At the HSE06 on r2SCAN geometries level, an O atom (bonded to 2 In and 1 Ga; 3.65 Å from the defect) at interstitial H (charge -1; as a hydroxyl; nearest metals Ga at 2.5 Å, In at 2.6 Å, Ga at 2.7 Å, In at 2.7 Å and In at 3.5 Å) in amorphous In-Ga mixed oxide with a molar In-to-Ga ratio of 1:2 (remark: such values missed their lab check; a learned potential made the glass; metals trap two of the electrons, and in HSE06 such forms are almost never as stable as charge +1; includes a lasting rearrangement of the glass) shows a C_Q (e²qQ/h) of ¹⁷O of 4.62 MHz.
At the LAK on r2SCAN geometries level, an O atom (bonded to 2 In and 2 Ga; 3.96 Å from the defect) at an O vacancy (charge 0; the missing O was bonded to 2 Ga and 1 Zn; nearest metals Ga at 1.5 Å, Ga at 1.8 Å, Zn at 2.7 Å, Ga at 3.4 Å and Zn at 3.5 Å) in amorphous In-Ga-Zn-O (In:Ga:Zn = 1:3:2) (remark: such values missed their lab check; a learned potential made the glass) shows a C_Q (e²qQ/h) of ¹⁷O of 2.31 MHz.
At the LAK on r2SCAN geometries level, an O atom (bonded to 1 In, 1 Ga and 2 Zn; 3.31 Å from the defect) at interstitial H (charge -1; as H on metal; nearest metals Zn at 1.6 Å, In at 1.9 Å, In at 3.0 Å, Zn at 3.3 Å and Zn at 3.3 Å) in amorphous In-Ga-Zn-O (In:Ga:Zn = 2:2:1) (remark: such values missed their lab check; a learned potential made the glass; usually not the lowest form at this charge; includes a lasting rearrangement of the glass) shows a C_Q (e²qQ/h) of ¹⁷O of 2.34 MHz.
At the r2SCAN level, an O atom (bonded to 1 In and 2 Ga; 3.00 Å from the defect) at interstitial H (charge -1; as H on metal; nearest metals Zn at 1.6 Å, Ga at 2.6 Å, Ga at 2.7 Å, Ga at 3.1 Å and Ga at 3.1 Å) in amorphous In-Ga-Zn-O (In:Ga:Zn = 2:3:1) (remark: such values missed their lab check; a learned potential made the glass; usually not the lowest form at this charge) shows a C_Q (e²qQ/h) of ¹⁷O of 4.48 MHz and an asymmetry η_Q of the quadrupole coupling tensor of 0.42.